Simulation summary

| crystal | case | theory | remark | Δφ on adsorption [eV] |
|---|---|---|---|---|
| Al-precovered Ru(0001) slab (13.2 Al atoms/nm²) with adsorbed Ru(acac)3 | 1.59 nm² cell, acac: acetylacetonate | rev-vdW-DF2 | the surface itself rearranges; the search may have missed a lower arrangement of the layer | -0.95 |